Computed values

| Compound | Symmetry | System | Functional | Remark | Calculated electronic band gap [eV] | lab value |
|---|---|---|---|---|---|---|
| trigonal ordered In0.25Al0.75P0.75Sb0.25 | P3m1 | in the unit cell of InAl3P3As | r2SCAN50 | - | 2.94 | - |
| orthorhombic zirconium diselenide | Pbca | - | r²SCAN | - | 0.95 | ZrSe2 (P-3m1): band gap 1.2 eV |
| orthorhombic Sb2ZrO5 | Cmc21 | - | LC-ωPBE | - | 8.74 | - |
| monoclinic CsK2TlCl4 | P2/m | ε_biax = +0.8% in the (001) plane | HISS | - | 5.49 | - |
| Y2ZrP3 | I4/mmm | +1% biaxial strain in the (001) plane | r²SCAN | - | 0.00 | - |
| orthorhombic ordered In0.2Ga0.8As0.8Sb0.2 | Imm2 | - | TASK | - | 0.77 | - |
| tetragonal CsMg4PAs2 | P4/mmm | - | PBEsol | - | 1.19 | - |
| orthorhombic ordered Ge0.3Si0.7 | Imm2 | +1% uniaxial strain parallel to [010] | r²SCAN | - | 0.57 | Ge0.3Si0.7 (alloy, amorphous): optical gap 1.55 eV (film, hydrogenated (a-Si1-xGex:H), glow discharge) |
| tetragonal AgIn3As2Se2 | P-4m2 | - | r²SCAN | doubtful: the gap is so narrow that the bands may be crossed or inverted | 0.03 | - |
| trigonal Mo4CuAl3 | P3m1 | in the unit cell of Ti4CuAl3 | BLYP | - | 0.00 | - |
| A-type yttrium(III) oxide | - | ε_biax = +0.8% in the (0001) plane | HSE06 | - | 5.69 | unstrained Y2O3 (Ia-3): band gap 5.6 eV (approximate) |
| orthorhombic CaZn2Al2 | Fmmm | - | r²SCAN | - | 0.00 | - |
| Ta2GaC | R3m | - | vdW-DF-cx | - | 0.00 | - |
| CuPbSeTe | Pmn21 | - | HSE06 | - | 0.00 | - |
| monoclinic ordered In0.25Al0.25Ga0.5As | Cm | - | LDA | - | 0.28 | - |
| orthorhombic ordered Ba0.5Sr0.5Mg2AuAg | Amm2 | - | LDA | - | 0.00 | - |